Li2AuSn (space group F-43m) (on the lattice of Li2CuSn) was studied in DFT-LDA, where its density of states within about 0.2 eV of the Fermi energy equals 0.218 states/eV per atom and its average Fermi velocity equals 11.51 10⁵ m/s.
Os2Al3 (space group I4/mmm) was studied in DFT-LDA, where its density of states within about 0.2 eV of the Fermi energy equals 0.380 states/eV per atom.
Within AM05, LuBr2 (space group Fm-3m) is found to have a density of states within about 0.2 eV of the Fermi energy of 0.869 states/eV per atom and an average Fermi velocity of 3.605 10⁵ m/s.
Within DFT (PBE), hcp Re (space group P63/mmc) (+3% biaxial strain in the (10-10) plane, other dimensions held) is found to have a density of states within about 0.2 eV of the Fermi energy of 0.866 states/eV per atom, a strain energy Es of 66.44 meV per atom and an average of the two in-plane principal stresses (tension taken as positive) of 22.15 GPa.
body-centered cubic Na (under an applied pressure of 2 GPa) was studied in DFT (PBE), where its density of states within about 0.2 eV of the Fermi energy equals 0.414 states/eV per atom and its average Fermi velocity equals 11.11 10⁵ m/s.
Within DFT (PBE), rutile IrO2 (under an applied pressure of 6 GPa) is found to have a density of states within about 0.2 eV of the Fermi energy of 0.498 states/eV per atom.
AgCuAl (space group P3m1) (using the PtCuAl cell parameters) was studied in DFT (PBE), where its density of states within about 0.2 eV of the Fermi energy equals 0.297 states/eV per atom and its average Fermi velocity equals 9.017 10⁵ m/s.
Within DFT-LDA, TiH2 (space group I4/mmm) (using the ZrH2 cell parameters) is found to have a density of states within about 0.2 eV of the Fermi energy of 0.395 states/eV per atom and an average Fermi velocity of 2.333 10⁵ m/s.